When Si on Hf's site next to interstitial N in monoclinic HfO2 (P21/c) (charge +2, spin 1/2, about C1 symmetry) is calculated with DD-PBE0 on HSE06 geometries, the total spin population on the Hf atoms is 0.03 electrons, the total spin population on the N atoms is 0.58 electrons, the total spin population on the O atoms is 0.39 electrons and the total spin population on the Si atoms is 0.01 electrons.